First-principles data

Formula; Symmetry; System; Functional; ΔE_f [eV atom⁻¹]
GaZnPt; F4̄3m; -; PBE; -0.48
GaInO₃; Ibca; -; r2SCAN; -1.91
Zn₃Li₂H; P3̄m1; -; r2SCAN; -0.16
ordered Ba₀.₅Sr₀.₅Si₂; P3̄m1; spin-unpolarized; r2SCAN; -0.42
CuIn3I4; I-43m; -; r²SCAN+rVV10; -0.38
IrMnS₄; P2₁/c; -; r2SCAN; -0.54
TaTiNdO₆; Pna2₁; -; r2SCAN; -3.46
mullite-type Ga₄Bi₂O₉; -; -; r2SCAN; -1.84
Ca₃LiSiCl₃; Pm3̄m; -; r²SCAN+rVV10; -1.72
BC₂N; P222₁; -; r²SCAN+D4; -0.17
ZnPt₂Li; R3m; -; r2SCAN; -0.50
SiP₃; Im3̄m; -; PBEsol; -0.05